We ran r²SCAN+rVV10 on the reaction Si-H + HCl → Si-Cl + H2 of one molecule with one Si-H bond in amorphous hydrogenated silicon carbonitride (a-SiCN:H) containing 39 at.% hydrogen (Si36N22C28H54 model) (at one 1.49 Å bond picked as typical, with the attacked Si bonded to 2 H and 2 C, and the leaving H to 1 Si, in the product) (remark: the glass is a bond-switching model) and found that its Bader charge on Si at the site of attack is 2.76 e and its Bader charge on the Cl atom of the molecule is -0.77 e.
When the reaction Si-C + H2O → Si-OH + H-C of one molecule with one Si-C bond in organosilicate glass (SiCOH) with 25% of the bridging O atoms replaced by CH2 (Si32C16O48H32 supercell) (before reaction, with the molecule sitting by one 1.86 Å bond taken as typical, where the attacked silicon bonds to 2 O and 2 C and the departing carbon to 2 H and 2 Si, making angles of 108°, 110° and 118° with the bond) is calculated with r²SCAN+rVV10 (remark: the glass is a bond-switching model), the Bader charge on Si at the site of attack is 3.03 e, the partial charge (Bader) on the leaving C is -1.48 e, the Bader charge on the O atom of the molecule is -1.28 e and the AIM charge on the hydrogen atom being transferred is 0.62 e.
When the reaction Si-O + HF → Si-F + H-O of one molecule with one Si-O bond in normal-density SiO2 continuous random network generated by bond switching (at a representative 1.61 Å Si–O bond, attacked Si coordinated by 4 O, leaving O by 2 Si, Si–O–Si angle 141°, before adsorption of the molecule) is calculated with r²SCAN+rVV10 (remark: the glass is a bond-switching model), the Bader charge on Si at the site of attack is 3.26 e and the partial charge (Bader) on the leaving O is -1.63 e.
We ran r²SCAN+rVV10 on the reaction Si-CH3 + HCl → Si-Cl + CH4 of one molecule with one Si-CH3 bond in Si22C22O33H66 model of organosilicate glass (SiCOH) with a methyl-to-silicon ratio of 1 (before the molecule arrives at one representative 1.84 Å Si–C bond, attacked Si coordinated by 3 O and 1 C, leaving C by 3 H and 1 Si at 111°, 111° and 111° to that bond) (remark: the glass is a bond-switching model) and found that its Bader charge on Si at the site of attack is 3.15 e and its partial charge (Bader) on the leaving C is -0.72 e.
We ran r²SCAN+rVV10 on the reaction Si-CH3 + NH3 → Si-NH2 + CH4 of one molecule with one Si-CH3 bond in a-SiC:H (42 at.% H, Si40C44H60) (at one 1.85 Å bond picked for a low transition state, with the attacked Si bonded to 4 C, and the leaving C to 3 H and 1 Si at angles of 105°, 111° and 116° to the bond, at the transition state) (remark: the glass is a bond-switching model) and found that its Bader charge on Si at the site of attack is 2.76 e, its partial charge (Bader) on the leaving C is -0.41 e, its Bader charge on the N atom of the molecule is -1.49 e and its AIM charge on the hydrogen atom being transferred is 0.49 e.
When the reaction Si-O + HCl → Si-Cl + H-O of one molecule with one Si-O bond in fluorine-doped silicate glass (SiOF) with 7 at% F (Si36F8O68 supercell) (transition state for one representative 1.6 Å bond, attacked Si coordinated to 3 O and 1 F, leaving O coordinated to 2 Si at 136° to that bond) is calculated with r²SCAN+rVV10 (remark: the glass is a bond-switching model; the highest of 2 saddles), the Bader charge on Si at the site of attack is 3.24 e, the partial charge (Bader) on the leaving O is -1.54 e, the Bader charge on the Cl atom of the molecule is -0.70 e and the AIM charge on the hydrogen atom being transferred is 0.64 e.
We ran r²SCAN+rVV10 on the reaction Si-O + HF → Si-F + H-O of one molecule with one Si-O bond in Si27C18O45H54 model of organosilicate glass (SiCOH) with a methyl-to-silicon ratio of 2:3 (one 1.63 Å bond screened for a low transition-state energy, first shell of attacked Si: 3 O and 1 C, of leaving O: 2 Si at 134° from the bond, molecule at the site but not yet reacted) (remark: the glass is a bond-switching model) and found that its Bader charge on Si at the site of attack is 3.14 e, its partial charge (Bader) on the leaving O is -1.64 e, its Bader charge on the F atom of the molecule is -0.80 e and its AIM charge on the hydrogen atom being transferred is 0.75 e.
When the reaction Si-O + HBr → Si-Br + H-O of one molecule with one Si-O bond in amorphous Si2N2O (at one 1.6 Å bond picked as typical, with the attacked Si bonded to 3 O and 1 N, and the leaving O to 2 Si at an angle of 145° to the bond, in the product) is calculated with r²SCAN+rVV10 (remark: a learned potential made the glass; other bonds change too; the attacked bond doesn't fully break), the Bader charge on Si at the site of attack is 3.13 e, the partial charge (Bader) on the leaving O is -1.52 e, the Bader charge on the Br atom of the molecule is -0.68 e and the AIM charge on the hydrogen atom being transferred is 0.66 e.
When the reaction Si-O + HF → Si-F + H-O of one molecule with one Si-O bond in non-crystalline MgSiO3 (at one 1.62 Å bond picked as typical, with the attacked Si bonded to 4 O, and the leaving O to 1 Si and 2 Mg at angles of 98° and 130° to the bond, at the transition state) is calculated with r²SCAN+rVV10 (remark: a learned potential made the glass; other bonds change too; the highest of 2 saddles), the Bader charge on Si at the site of attack is 3.24 e, the partial charge (Bader) on the leaving O is -1.45 e, the Bader charge on the F atom of the molecule is -0.90 e and the AIM charge on the hydrogen atom being transferred is 0.63 e.
We ran r²SCAN+rVV10 on the reaction Si-O + HF → Si-F + H-O of one molecule with one Si-O bond in a-SiO_x with x = 1.75 (simulation cell: Si40O70) (at one 1.65 Å bond picked for a low transition state, with the attacked Si bonded to 3 O and 1 Si, and the leaving O to 2 Si at an angle of 135° to the bond, with the molecule beside it, before it reacts) (remark: the glass is a bond-switching model) and found that its Bader charge on Si at the site of attack is 2.44 e, its partial charge (Bader) on the leaving O is -1.63 e, its Bader charge on the F atom of the molecule is -0.81 e and its AIM charge on the hydrogen atom being transferred is 0.76 e.
We ran r²SCAN+rVV10 on the reaction Si-C + H2 → Si-H + H-C of one molecule with one Si-C bond in SiBCN (amorphous, 8 at% H, model formula Si28B24N54C8H10) (at one 1.77 Å bond picked for a low transition state and for a low product, with the attacked Si bonded to 2 N and 1 C, and the leaving C to 1 B and 2 Si at angles of 110° and 117° to the bond, before the molecule comes) (remark: the glass is a bond-switching model) and found that its Bader charge on Si at the site of attack is 2.78 e and its partial charge (Bader) on the leaving C is -2.62 e.
We ran r²SCAN+rVV10 on the reaction Si-N + NH3 → Si-NH2 + H-N of one molecule with one Si-N bond in amorphous hydrogenated silicon carbonitride (a-SiCN:H) containing 21 at.% hydrogen (Si46N32C26H28 model) (at one 1.86 Å bond picked as typical, with the attacked Si bonded to 2 N and 2 C, and the leaving N to 3 Si at angles of 117° and 128° to the bond, at the transition state) (remark: the glass is a bond-switching model; a higher saddle may lie on the way) and found that its Bader charge on Si at the site of attack is 2.68 e, its partial charge (Bader) on the leaving N is -2.13 e, its Bader charge on the N atom of the molecule is -1.46 e and its AIM charge on the hydrogen atom being transferred is 0.47 e.